First-principles data

When C2 Co2 O7 (C2, No. 5) is calculated with r²SCAN+U shifted to the HSE06 gap, the E_onset (direct absorption, α = 1/μm) is 3.10 eV, the calculated blueshift of the absorption onset from the bandgap is 0.00 eV, the E_onset (direct absorption, α = 10/μm) is 3.53 eV, the direct optical absorption coefficient α at λ = 589 nm is 0.00 per μm and the ideal solar conversion efficiency of a 0.5 micron thick PV cell without phonon-assisted absorption is 3.4 %.

We ran r²SCAN+U+rVV10 shifted to the HSE06 gap on Fe1 H4 N1 O8 S2 (R3, No. 146) and found that its E_onset (direct absorption, α = 1/μm) is 3.83 eV, its calculated blueshift of the absorption onset from the bandgap is 0.09 eV, its E_onset (direct absorption, α = 10/μm) is 3.91 eV, its direct optical absorption coefficient α at λ = 589 nm is 0.00 per μm and its ideal solar conversion efficiency of a 0.5 micron thick PV cell without phonon-assisted absorption is 0.2 %.